Compound  Space group  Method  Remark  Energy of formation [eV per atom]
magnesium zinc zirconium oxide MgZnZr2O6  Cm, #8  GGA-PBE  doubtful: it includes the strain energy of another functional's geometry  -2.76